First-principles data

Task: estimate the transition-state theory on HSE06-D3(BJ)//r2SCAN+rVV10 result for the reaction O-H* + HfCl4 → O-HfCl3* + HCl at a full inhibitor layer of 1,2-ethanedithiol (bound by ethanedithiol + OH* → C2H5S2* + H2O; 3.3 per nm²) on a-HfO2 slab with 6.7 surface OH per nm² (in-plane cell area 1.19 nm², pressure of the gas 10 Pa) (remark: not checked against measurements; an unconfirmed saddle; one patch of a glass that a learned potential made; the separated products may be too high; with estimated vibrations).
Answer: log10(r_net / s⁻¹) per site at 150 °C, competing reactions neglected -0.4, log10(r_net / s⁻¹) per site at 250 °C, competing reactions neglected 0.2 and log10(r_net / s⁻¹) per site at 350 °C, competing reactions neglected 0.0

Q: What does transition-state theory on HSE06-D3(BJ)//r2SCAN+rVV10 give for the reaction O-[C3H9Si]* + MoCl5 → O-MoCl4* + [C3H9Si]Cl at a full inhibitor layer of (dimethylamino)trimethylsilane (bound by SiMe3(NMe2) + H* → SiC3H9* + C2H7N; 2.5 per nm²), less one molecule per cell, on OH-terminated α-cristobalite SiO2(101) (single silanols, 4.9 OH/nm²) (in-plane cell area 1.63 nm², pressure of the gas 10 Pa) (remark: not checked against measurements; an unconfirmed saddle; with estimated vibrations)?
A: The log10(r_net / s⁻¹) per site at 250 °C, competing reactions neglected is -20.8, the log10(r_net / s⁻¹) per site at 400 °C, competing reactions neglected is -16.6 and the log10(r_net / s⁻¹) per site at 550 °C, competing reactions neglected is -13.9.